DFT results

- Sr5Sn3 (space group Fmmm), neutral V_Sr (5-fold site), supercell of 32 atoms: hybrid DFT (HSE06) (remark: doubtful: the moment doesn't fit the electron count, so bands are partly filled on this k-mesh) calculated energy separation between the highest filled and lowest empty states 0.000 eV, net magnetic moment of the simulation cell (spin only) 2.25 μB, largest atomic spin magnetic moment 0.183 μB